Computed values

formula	space group	theory	remark	formation energy from the elements [eV per atom]
W2VSi2C5	P3m1, no. 156	HSE	-	0.27
ZrRhPdCu	Pmmm, no. 47	GGA-PBEsol	-	-0.64
LaNi2BiC	Cmcm	vdW-DF2	-	-0.25
BeHg3Te4	I-42m, no. 121	rVV10	-	-0.11
Pd9Ag2Au	P-3m1, no. 164	LDA	doubtful: it includes the strain energy of another functional's geometry	-0.01
Fe3MoAl2	P3m1, no. 156	r²SCAN	-	-0.09
YMo5	P4/mmm	PET-MAD-S 1.6 (machine-learned potential)	-	0.17
palladium diarsenide	Pnnm, no. 58	vdW-DF2	-	-0.19
NbMo3	P4/mmm, no. 123	TM	-	-0.08
Sn3Ge2Pb7	Cm, no. 8	optPBE-vdW	doubtful: it includes the strain energy of another functional's geometry	0.23
Cs2K2OBr2	I4/mmm, no. 139	r²SCAN	-	-1.74
Sn2SiC3	Imm2	HSE	doubtful: it includes the strain energy of another functional's geometry	0.47
Rb3NbO4	I4/mmm, no. 139	LDA	doubtful: it includes the strain energy of another functional's geometry	-1.86
SnTiSiGeO7	P1, no. 1	r²SCAN+rVV10	doubtful: it includes the strain energy of another functional's geometry	-2.47
Ga2Ge2O7	C2/m, no. 12	WC	doubtful: it includes the strain energy of another functional's geometry	-1.71
SrCuGe	P63/mmc, no. 194	optB88-vdW	-	-0.46